DFT results

PbHgS2 (R-3m, No. 166), under an applied pressure of 1 GPa
functional: DFT-r2SCAN
computed min. direct gap: 1.134 eV

CrGeO3 (R-3, No. 148)
functional: DFT-r2SCAN
highest spin magnetic moment among all atomic sites: 2.718 μ_B

PbGeCSi (P3m1, No. 156)
functional: DFT (LDA)
incompressibility: 69 GPa

α-magnesium bismuthide (P-3m1, No. 164)
functional: BLYP+D3(BJ)
V/N: 26.8 Å³/atom